Calculated properties

At the optB88-vdW//rev-vdW-DF2 level, an adsorbed layer of CH on Al-terminated Ni2Al3(10-11) (periodic surface cell of 1.21 square nanometres) (remark: not checked against measurements; lies above a mixture of thinner and denser layers in rev-vdW-DF2) shows a mean formation energy per adsorbate (9.1 per nm², against CH4(g) and H2(g)) of 1.03 eV.
At the optB88-vdW//rev-vdW-DF2 level, an adlayer of CH3C on Al-terminated NiAl(100) (1.0 nm² cell) (remark: not checked against measurements; a forced packing, past saturation) shows a mean formation energy per adsorbate (12.1 per nm², against CH4(g) and H2(g)) of 3.18 eV.
At the rev-vdW-DF2 level, an adlayer of N(CH3)2 on Al/Cu-terminated η2-CuAl(001) (axes b < c < a) (1.23 nm² cell) (remark: not checked against measurements; the surface itself rearranges; may be far too high, as forms that rebuild the surface were set aside) shows a mean formation energy per adsorbate (6.5 per nm², against CH4(g), NH3(g) and H2(g)) of 1.72 eV.
According to RPBE//rev-vdW-DF2, adsorbed CN on the (100) surface of rhodium (periodic surface cell of 1.16 square nanometres) (remark: lies above a mixture of thinner and denser layers in rev-vdW-DF2) has a mean formation energy per adsorbate (7.7 per nm², against CH4(g), NH3(g) and H2(g)) of 2.67 eV, a mean formation energy per adsorbate (11.2 per nm², against CH4(g), NH3(g) and H2(g)) of 3.35 eV and a mean formation energy per adsorbate (12.0 per nm², against CH4(g), NH3(g) and H2(g)) of 3.52 eV.